Calculated properties

Within r²SCAN+rVV10, Fe(C$_3$H$_6$O)$_2$(SCN)$_2$ (space group P-1, No. 2) is found to have a N 2p orbital occupancy per atom of 3.8, an occupied N 2p band centre relative to the VBM of -5.25 eV, a H 1s orbital occupancy per atom of 0.6, an occupied H 1s band centre relative to the VBM of -6.62 eV, a Fe 3d orbital occupancy per atom of 6.2 and an occupied Fe 3d band centre relative to the VBM of -3.17 eV.
Within r²SCAN, YVCo2Sb2 (space group Pmn21) is found to have a Sb 5s orbital occupancy per atom of 1.5, an occupied Sb 5s band centre relative to the VBM of -9.88 eV, a Sb 5p orbital occupancy per atom of 3.7 and an occupied Sb 5p band centre relative to the VBM of -3.33 eV.
intermetallic LaMgAuGa (space group F-43m, No. 216) was studied in r²SCAN, where its Ga 4s orbital occupancy per atom equals 1.4, its occupied Ga 4s band centre relative to E$_F$ equals -5.99 eV, its Ga 4p orbital occupancy per atom equals 2.4 and its occupied Ga 4p band centre relative to E$_F$ equals -1.89 eV.
Within r²SCAN, intermetallic Zr$_2$NiRh (space group Amm2, No. 38) is found to have a Zr 4d orbital occupancy per atom of 3.0, an occupied Zr 4d band centre relative to E$_F$ of -2.34 eV, a Ni 3d orbital occupancy per atom of 8.8, an occupied Ni 3d band centre relative to E$_F$ of -2.11 eV, a Rh 4d orbital occupancy per atom of 8.3 and an occupied Rh 4d band centre relative to E$_F$ of -3.11 eV.
Within r²SCAN+rVV10, rubidium lithium beryllium chloride (RbLiBe$_2$Cl$_6$) (space group R-3, No. 148) is found to have a Rb 4p orbital occupancy per atom of 6.0, an occupied Rb 4p band centre relative to the VBM of -8.04 eV, a Cl 3p orbital occupancy per atom of 5.5 and an occupied Cl 3p band centre relative to the VBM of -1.15 eV.
C$_{18}$H$_{14}$Br$_4$ (space group P-1, No. 2) was studied in r²SCAN+rVV10, where its C 2p orbital occupancy per atom equals 3.1, its H 1s orbital occupancy per atom equals 0.7, its occupied H 1s band centre relative to the VBM equals -5.55 eV, its Br 4p orbital occupancy per atom equals 5.0 and its occupied Br 4p band centre relative to the VBM equals -2.02 eV.
Within r²SCAN, Sc2Nb4Si3C3 (space group C2/c) is found to have a Sc 3d orbital occupancy per atom of 1.9, an occupied Sc 3d band centre relative to E$_F$ of -2.58 eV, a Nb 4d orbital occupancy per atom of 4.1, an occupied Nb 4d band centre relative to E$_F$ of -3.42 eV, a Si 3p orbital occupancy per atom of 2.8 and an occupied Si 3p band centre relative to E$_F$ of -3.30 eV.
lanthanum rhodium arsenide (La$_2$Rh$_3$As) (space group R-3m, No. 166) was studied in r²SCAN, where its La 5d orbital occupancy per atom equals 2.2, its occupied La 5d band centre relative to E$_F$ equals -2.91 eV, its La 4f orbital occupancy per atom equals 0.3, its occupied La 4f band centre relative to E$_F$ equals -2.08 eV, its Rh 4d orbital occupancy per atom equals 8.3 and its occupied Rh 4d band centre relative to E$_F$ equals -2.62 eV.
Within r²SCAN, intermetallic Ag$_2$InAl (space group P4/mmm, No. 123) is found to have an Ag 4d orbital occupancy per atom of 9.8, an occupied Ag 4d band centre relative to E$_F$ of -5.50 eV, an In 5s orbital occupancy per atom of 1.2, an occupied In 5s band centre relative to E$_F$ of -5.45 eV, an In 5p orbital occupancy per atom of 2.2 and an occupied In 5p band centre relative to E$_F$ of -3.61 eV.
F$_{18}$O$_8$Pb$_7$V$_4$ (space group P2$_1$/c, No. 14) was studied in r²SCAN, where its O 2p orbital occupancy per atom equals 4.6, its occupied O 2p band centre relative to the VBM equals -2.23 eV, its F 2p orbital occupancy per atom equals 5.6 and its occupied F 2p band centre relative to the VBM equals -3.02 eV.
calcium cobalt gallium germanide (Ca$_3$CoGa$_3$Ge$_2$) (space group P-62m, No. 189) was studied in r²SCAN, where its Ge 4s orbital occupancy per atom equals 1.5, its occupied Ge 4s band centre relative to E$_F$ equals -8.08 eV, its Ge 4p orbital occupancy per atom equals 3.5 and its occupied Ge 4p band centre relative to E$_F$ equals -1.94 eV.
Within r²SCAN+rVV10, NiPd2Se6 (space group C2/m) is found to have a Ni 3d orbital occupancy per atom of 8.6, an occupied Ni 3d band centre relative to E$_F$ of -2.96 eV, a Pd 4d orbital occupancy per atom of 8.7, an occupied Pd 4d band centre relative to E$_F$ of -4.21 eV, a Se 4p orbital occupancy per atom of 4.3 and an occupied Se 4p band centre relative to E$_F$ of -3.41 eV.